{"formula": "bilayer of GaSe-type Ga2SSe (S-Ga-Ga-Se from the bottom) on PtSe2 midway between AbC AccA and AbC BaaB stacking", "case": "sites lettered from the bottom, anions in capitals, strained to a common lattice", "xc": "DFT (LDA)", "remark": "not checked against measurements", "energy relative to AbC AccA stacking [meV per unit cell]": 18.32, "vertical distance between the nearest atomic planes of adjacent layers [angstrom]": 3.054, "Δφ (electrostatic potential in vacuum, above minus below) [mV]": 337.6}
{"formula": "antiparallel bilayer of GaSe-type AlSe on SnS2 midway between AbC AccA and AbC BaaB stacking", "case": "sites lettered from the bottom, anions in capitals, strained to a common lattice", "xc": "r2SCAN+rVV10", "remark": "not checked against measurements", "energy relative to AbC AccA stacking [meV per unit cell]": 16.16, "vertical distance between the nearest atomic planes of adjacent layers [angstrom]": 3.330, "Δφ (electrostatic potential in vacuum, above minus below) [mV]": 67.6}
{"formula": "bilayer of GaSe-type GaInS2 (S-In-Ga-S from the bottom) on SnSe2 in AbC CbbC stacking", "case": "sites lettered from the bottom, anions in capitals, strained to a common lattice", "xc": "optB86b-vdW", "remark": "not checked against measurements; sensitive to the choice of valence shells", "energy relative to AbC AccA stacking [meV per unit cell]": 74.61, "vertical distance between the nearest atomic planes of adjacent layers [angstrom]": 3.675}
{"formula": "bilayer of GaSe-type Ga2SSe (S-Ga-Ga-Se from the bottom) on HfS2 in AbC BaaB stacking", "case": "sites lettered from the bottom, anions in capitals, strained to a common lattice", "xc": "r2SCAN+rVV10", "remark": "not checked against measurements", "energy relative to AbC AccA stacking [meV per unit cell]": 9.70, "vertical distance between the nearest atomic planes of adjacent layers [angstrom]": 3.155, "Δφ (electrostatic potential in vacuum, above minus below) [mV]": 188.2, "rigid-layer shear (C) mode frequency [cm⁻¹]": 12.7, "out-of-plane rigid-layer mode frequency [cm⁻¹]": 28.1, "bottom-to-top interlayer electron transfer Δn [×10¹² cm⁻²]": 0.72}
{"formula": "a bilayer of GaSe-type GaInSe2 (Se-In-Ga-Se from the bottom) on SnSe2 in AbC CbbC stacking", "case": "sites lettered from the bottom, anions in capitals, strained to a common lattice", "xc": "optB86b-vdW", "remark": "not checked against measurements; sensitive to the choice of valence shells", "energy relative to AbC AccA stacking [meV per unit cell]": 85.46, "vertical distance between the nearest atomic planes of adjacent layers [angstrom]": 3.743}
{"formula": "bilayer of GaSe-type Ga2SSe (S-Ga-Ga-Se from the bottom) on SnS2 midway between AbC AccA and AbC BaaB stacking", "case": "sites lettered from the bottom, anions in capitals, strained to a common lattice", "xc": "optB86b-vdW", "remark": "not checked against measurements; sensitive to the choice of valence shells", "energy relative to AbC AccA stacking [meV per unit cell]": 16.35, "vertical distance between the nearest atomic planes of adjacent layers [angstrom]": 3.166}
{"formula": "bilayer of GaSe-type GaInS2 (S-Ga-In-S from the bottom) on ZrS2 in AbC BaaB stacking", "case": "sites lettered from the bottom, anions in capitals, strained to a common lattice", "xc": "HSE06-D3(BJ) on r2SCAN+rVV10 geometries", "remark": "not checked against measurements; sensitive to the layer spacing, which this method didn't relax", "energy relative to AbC AccA stacking [meV per unit cell]": 10.53}